Simulation summary

compound; space group; system; functional; density of states within about 0.2 eV of the Fermi level [states/eV per atom]; energy relative to the P-6m2 structure [meV/atom]
HfZrN₂; P6̄m2; P3m1 starting geometry; GGA-PBEsol; 0.261; 0.02